Simulation summary

GaCl2(C2H4) + Cl⁺ + 2e⁻ channel in the electron ionization of gas-phase GaCl3(C2H4); r2SCAN-D4//ωB97X-D3(BJ) (remark: not checked against measurements); thermodynamic threshold energy at 0 K 17.00 eV